| Formula | Space group | Case | Functional | Remark | Result |
|---|---|---|---|---|---|
| perovskite LaScO3 | - | (111) film at -2% biaxial strain, space group P21/c, pseudocubic axes a ≤ b ≤ c, single domain at 0 K and fixed strain | r²SCAN+rVV10 with PBEsol's Born charges and ε∞ | not checked against measurements | smallest principal component of the static permittivity tensor 25.5; principal static dielectric constant ε2 (ε1 ≤ ε2 ≤ ε3) 28.0; static relative permittivity εr (maximum principal value) 28.3 |
| isolated Mn atom on a suspended pristine 1H-MoTe₂ monolayer | - | - | RPBE on r²SCAN+rVV10 geometries | not checked against measurements | permeation barrier across the sheet, referenced to the lowest-energy site 2.70 eV |
| one Cr atom on defect-free freestanding single-layer 1T-PtS₂ | - | - | rev-vdW-DF2 on r²SCAN+rVV10 geometries | not checked against measurements; a trap on the path costs more to leave; assumes that the spin changes freely | energy barrier for passing through the monolayer from the landing site 1.05 eV |
| asymmetric 90° grain boundary (1 -1 0)/(0 0 -1) in D023 Al3Zr | - | - | r2SCAN meta-GGA | not checked against measurements | excess energy of the grain boundary per unit area 1.02 J/m^2 |
| fragmentation SiI₃CH₃(a) → CH₃(a) + SiI₃(a) on (210)-oriented TiSi with silicon termination (axis convention b < c < a) | - | - | harmonic transition-state theory on rev-vdW-DF2 | this method missed its lab check on barriers; an adsorbate has partly split; only an estimate, as no saddle converged; further bonds break past the saddle | base-10 logarithm of the forward reaction rate constant in s⁻¹ at 200 °C 0.3; base-10 logarithm of the forward reaction rate constant in s⁻¹ at 300 °C 2.6; base-10 logarithm of the forward reaction rate constant in s⁻¹ at 400 °C 4.2; common logarithm of the rate constant of the back reaction in s⁻¹ per site, at 300 °C and unit coverages 3.1 |
| Rh(cyclo[CH2CHCHCHCHCH])(MeCp) adsorbed on Rh(211) | - | - | rev-vdW-DF2 | a bond is so stretched that an adsorbate may be little more than its pieces | net QTAIM charge on the adsorbate -0.24 e; work function change upon adsorption at one adsorbate per 1.78 nm² -0.92 eV; highest-frequency harmonic mode of the adsorbate 3105 1/cm |
| a-SiBCN (8 at.% H, Si₂₈B₂₄N₅₄C₈H₁₀ supercell) | - | reaction Si-C + NH3 → Si-NH2 + H-C of one molecule with one Si-C bond, for one representative 1.81 Å Si–C bond, attacked Si coordinated by 2 N and 2 C, leaving C by 2 B and 2 Si, at 81°, 104° and 132° to the breaking bond | rev-vdW-DF2 on r²SCAN+rVV10 geometries | the same calculation in r2SCAN+rVV10 missed its lab check on reaction energies; the glass is a bond-switching model; other bonds change too; this glass's gap and easiest reactions may be those of defects; the attacked bond doesn't fully break | overall reaction energy from the free gas molecule and guest-free glass to the product (negative if downhill) 2.85 eV |
| bare RuAl(110) | - | Cl atom (in ClGe; bonded to Ge) of reacted GeCl4 (split into ClGe (on Ru) and 3 × Cl (on Al and Ru)), coverage 1.00 per nm² | r²SCAN+rVV10 | other products may be lower | d(Cl–Ge) 2.15 Å; height h above the top non-H atom of the adsorbate-free slab 4.0 Å |
| a-Si₂N₂O surface with 1.7 NH₂ nm⁻², 3.4 OH nm⁻² and 3.4 NH nm⁻² | - | reaction N-H* + PH3 → N-PH2* + H2, 1.18 nm² supercell, gas pressure 10 Pa | transition-state theory on HSE06-D3(BJ)//r²SCAN+rVV10 | r2SCAN+rVV10 missed its lab check on sticking probabilities; its edge-sharing tetrahedra may be unusually reactive; one patch of a glass that a learned potential made; the slab has a lower form | log10 of the net turnover frequency in s⁻¹ at 150 °C, neglecting competing reactions -23.9; log10 of the net turnover frequency in s⁻¹ at 250 °C, neglecting competing reactions -19.3; log10 of the net turnover frequency in s⁻¹ at 350 °C, neglecting competing reactions -16.2; log10 of the net turnover frequency in s⁻¹ at 450 °C, neglecting competing reactions -13.9 |
| cleavage of the Si–H bond in the Si(GeH₃)₂F–H cluster model of SiGe by HF₂⁻ in aqueous solution | - | extra explicit waters: 3, etchant: 1 M, mechanism: associative | PBE0-D3(BJ)/SMD//B3LYP-D4 | this method missed its lab check; the change with temperature is unreliable; B3LYP-D4 and ωB97M-V disagree, so the saddle may be misplaced | log10 of the Eyring rate constant per bond (s⁻¹) at 80 °C and 1 M etchant 2.0 |
| IrAl | Pm-3m | N atoms randomly occupying interstitial sites, defect-to-lattice-site ratio 2.8:100, initialized at the site selected by a machine-learned force field, phonons excluded, orientational average | r²SCAN + Kubo-Greenwood on PBEsol geometries | not checked against measurements; the extrapolation to zero broadening is over 20% unsure; spin-orbit coupling, which is left out, would probably raise it; the interstitials may not be on their most stable site; another site could change it twofold or more; many interstitials left their starting site | electrical resistivity in the T → 0 limit 65.5 μΩ·cm; specific residual resistivity of the defects ρ0/c 23 μΩ cm per % of sites |
| bare, unpassivated (001) surface of the C54 polymorph of TiSi₂ | - | surface Ti atom (bonded to 8 Si, and to O of the adsorbate; level with the adsorbate-free surface's top heavy atom) beside intact adsorbed MeOH, surface coverage 0.64 nm⁻² | PBEsol ΔSCF on r²SCAN+rVV10 geometries | its lab check passed, but had no case like this; the thin slab distorts; the surface is metastable, as it has a lower form | Ti 2p3/2 relative binding energy (substrate line set to zero) 0.62 eV |
| gaseous ZrCpBr2⁻ | - | triplet, anion of: dibromo(cyclopentadienyl)zirconium | PBE0-D3(BJ)//ωB97X-D3(BJ) | the singlet is spin-contaminated, so the true gap may differ much; a ground state's spin is unsure | E(singlet) − E(triplet) 0.19 eV |
| In-Ga-O in the amorphous phase (In:Ga at. ratio 3:1) | - | O atom (bonded to 4 In; 2.53 Å from the defect) at interstitial H (charge -1; as H on metal; nearest metals In at 1.9 Å, In at 2.0 Å, In at 3.2 Å, In at 3.4 Å and In at 3.5 Å) | r2SCAN meta-GGA | not checked against measurements; a learned potential made the glass; usually not the lowest form at this charge; without the cell's charged background, about 0.2 eV higher per unit of positive charge; with the core hole its sign may differ | initial-state ΔBE(O 1s) vs. the O mean in the defect-free film -0.07 eV; O 1s BE shift (initial state only, same atom, defective minus pristine) -0.67 eV |
| tantalum(IV) carbide (TaC) | Fm-3m | Ag diffusion by exchange with a vacancy, substitutional on the C site, paired with V_C | r2SCAN meta-GGA | this method missed its lab check | activation energy for diffusion with a frozen-in vacancy concentration 3.19 eV |
| vanadium metal (V) | Im-3m | interstitial O atom, 1 bar O₂ atmosphere, in the absence of compound formation | RPBE on rescaled r²SCAN geometries | the same calculation in r2SCAN missed its lab check on heats of solution; run without spin, though r2SCAN would give the crystal moments; beyond the dilute limit, so only a formal value | common logarithm of the equilibrium O-to-host atom ratio in solid solution at 100 °C 47.1; common logarithm of the equilibrium O-to-host atom ratio in solid solution at 400 °C 24.2; common logarithm of the equilibrium O-to-host atom ratio in solid solution at 800 °C 13.6 |
| Co(0001) (clean surface) | - | reaction [C4H7O]* + HfCl4 → Cl* + [C4H7O]HfCl3* at a full inhibitor layer of butanal (bound by butanal → C4H7O* + ½ H2; 6.1 per nm²), less one molecule per cell,, 1.47 nm² supercell, gas pressure 10 Pa | transition-state theory on rev-vdW-DF2//r²SCAN+rVV10 | not checked against measurements; from a constrained structure, not a true saddle; the reference layer relaxed to a lower form; the top may be a constrained point on the way into the layer; with estimated vibrations | Arrhenius activation energy of the surface reaction starting from the adsorbed state at 250 °C 0.81 eV; log10 of the first-order rate constant for reaction of the adsorbed species, in s⁻¹, at 250 °C 4.6; log10 of the backward rate constant (s⁻¹) at 250 °C -1.4; log10 of the forward turnover frequency in s⁻¹ at 250 °C, neglecting the reverse reaction -7.3 |
| atomic Si adsorbed on Si-terminated CoSi2(111) precovered with 16.1 Si per nm² | - | A = 1.12 nm² | r²SCAN+rVV10//rev-vdW-DF2 | the same calculation in rev-vdW-DF2 missed its lab check on clean surfaces | formation energy relative to SiH₄(g) and H₂(g) 0.22 eV; change in adsorbate binding energy from the clean surface (positive = weakened, negative = strengthened) 0.53 eV |
| amorphous 1:3:6 indium-gallium-zinc oxide | - | Zn atom (bonded to 5 O; 3.78 Å from the defect) at an O vacancy (charge 0; the missing O was bonded to 1 In, 1 Ga and 2 Zn; nearest metals Ga at 1.7 Å, Zn at 1.7 Å, Zn at 1.9 Å, In at 2.8 Å and Ga at 3.5 Å) | r2SCAN meta-GGA | such values missed their lab check; a learned potential made the glass | ⁶⁷Zn quadrupole coupling constant (C_Q) 14.1 MHz; EFG asymmetry parameter η 0.27 |
| polar Pca2_1 Hf₀.₅Zr₀.₅O₂(001) slab between the Ti faces of two TiN(111) electrodes shorted together | - | 8 cation planes thick, ordered alloy, rock-salt TiN strained to fit the film, abrupt single-domain model, polarization counted from cubic fluorite, with 1/2 N added for each outermost cation at its top interface | r²SCAN+rVV10 | not checked against measurements; a band edge is near the Fermi level in r2SCAN+rVV10, so carriers may spill into the film | up-minus-down polarization difference in n-type SBH, averaged over both electrodes -0.24 eV |
| TiN(001)/m-ZrO₂(010)/TiN(001) (+5.5 O/nm²) | - | Ti atom (bonded to 3 O at 1.88 to 2.54 Å and 4 N at 1.97 to 2.38 Å; 2.4 Å from the defect's centre; in the electrode's outer plane) at an N vacancy (in the electrode's outer plane) in a stack | LAK ΔSCF on r²SCAN geometries | atoms' shifts narrowly missed their lab check; one small model of the interface; includes a wider rearrangement of the stack; atoms move off their sites | Ti 2p3/2 core-level binding energy referenced to EF and calibrated against one experimental peak 456.04 eV; ΔEB(Ti 2p) relative to the electrode-interior average without the defect 1.12 eV |
| an extra Na atom in amorphous LaAlO3 | - | charge +1, mean over cells | r2SCAN meta-GGA | not checked against measurements; a learned potential made the glass | migration barrier over 10 Å from the lowest-energy site 1.90 eV |
| amorphous Al5W | - | melt-quenched, atoms at rest | r²SCAN + Kubo-Greenwood on PBEsol geometries | this method missed its lab check on glasses; a learned potential made the glass | resistivity at 0 K 148 μΩ·cm |
| Si(111) covered by 1 ML Cl (one per top Si atom) | - | etch step Cl(g) → Cl (on the site's own Si), with the surface's Si-Si and Si-Si (the named bond) parted (the first reaction of Cl• near the Si-Si back bond of (*Si)2SiCl2; once the site has reacted with 1 Cl2), cell area 1.15 nm² | transition-state theory on HSE06-D3(BJ)//r²SCAN+rVV10 | this method missed its lab check on barriers; an adsorbed atom starts beneath the surface; another bond may react more easily; includes the strain of a crowded layer; semilocal DFT tends to lower or remove radicals' barriers | log10 of the kinetic constant in s⁻¹ for the adsorbed molecule passing over the barrier at 25 °C 4.5; log10 of the kinetic constant in s⁻¹ for the adsorbed molecule passing over the barrier at 250 °C 7.8; log10 of the kinetic constant in s⁻¹ for the adsorbed molecule passing over the barrier at 600 °C 9.5 |